{"compound": "bare Co(0001)", "system": "surface Co atom (bonded to 9 Co, and to Mo of the adsorbate; 0.2 Å below the adsorbate-free surface's top heavy atom) beside the adsorbed product of the step MoOCl4 → MoOCl3* + Cl*, coverage 1.19 per nm²", "method": "PBEsol ΔSCF on r2SCAN+rVV10 geometries", "remark": "its lab check passed, but had no case like this; the product may have lower forms; about the mean of a spin-split line", "XPS chemical shift of Co 2p3/2 from the substrate component [eV]": 0.14}
{"compound": "bare CoSi2(111), ending in a Si-Co-Si trilayer", "system": "surface Co atom (bonded to H and 7 Si; 0.6 Å below the adsorbate-free surface's top heavy atom) beside reacted B2H6 (split into B2H5 (on Co and Si) and H (on Co)), coverage 0.91 per nm²", "method": "r2SCAN ΔSCF on r2SCAN+rVV10 geometries", "remark": "its lab check passed, but had no case like this; other products may be lower", "XPS chemical shift of Co 2p3/2 from the substrate component [eV]": -0.04, "ΔBE_initial(Co 2p3/2) vs. substrate peak [eV]": 0.05, "final-state relaxation term in BE(Co 2p3/2) − BE(substrate Co 2p3/2) [eV]": -0.09}